Computed values

SiCl3 adsorbed on the Mo (110) facet by r2SCAN+rVV10//rev-vdW-DF2 (remark: the same calculation in rev-vdW-DF2 missed its lab check; some starts fell apart, so it may be short-lived) => formation energy (against HCl(g), SiH4(g) and H2(g)) -4.69 eV
one F atom replacing one O atom in a-InGaZnO4, parent site O, CN = 4: Zn 1.91 Å, In 2.16 Å, In 2.16 Å, In 2.29 Å, Fermi level: CBM, references: ½F2, ½O2 by HISS (remark: a learned potential made the glass; not checked against measurements; one site in one model; includes a lasting rearrangement of the glass) => formation energy (charge -1) 1.34 eV
Si(CH3)2(OH) adsorbed on the Ru (0001) facet by RPBE//rev-vdW-DF2 (remark: the same calculation in rev-vdW-DF2 missed its lab check) => formation energy (against CH4(g), SiH4(g), H2O(g) and H2(g)) -0.40 eV